PBEsol (partly with r2SCAN force constants) + T-matrix run on 4H-SiC in P63mc, Ge on C's site, 4H polytype, hexagonal (h) C site, charge +1, 1 unpaired electron (remark: not checked against measurements; the defect's scattering is probably a little low; a weak resonance can come from the cell's size; leaves out scattering by the defect's spin or reorientation; rough, as its electronic state depends on the k-points; sensitive to a small gap between the defect's levels) finished: resonant phonon-scattering frequency = 4.6 THz